First-principles data

## SnNi3K2F12 [R-3m]
PBE+U results
volume per atom: 16 Å³/atom

## AlBN2 [R3m]
PET-MAD-S 1.6 (machine-learned potential) results
volume per atom: 8 Å³/atom

## SnPbAu4P4 [Amm2]
r2SCAN meta-GGA results
volume per atom: 21 Å³/atom

## NbHfC2 [P4/mmm]
DFT (PBE) results
volume per atom: 12 Å³/atom